Calculated properties

## tetragonal Fe-Al compound Fe4Al3 (I4/mmm)
DFT-r2SCAN results
lowest q = 0 optical phonon frequency ν_opt (minus sign if imaginary): 136.8 cm^-1

## trigonal NaInSnF6 (sodium indium tin fluoride) (P312), (0001) in-plane biaxial strain of -0.5%
DFT-PBEsol results
atomic volume: 18.0 A^3/atom